We ran r2SCAN+rVV10 on a single Ti adatom on Cu(110) under 1.5% of biaxial tension (remark: not checked against measurements; the adatom is metastable, as it's lower once it enters or rearranges the surface; a lower route may have been missed) and found that its E<sub>a</sub> (exchange mechanism, adatom with surface atom) is 0.315 eV.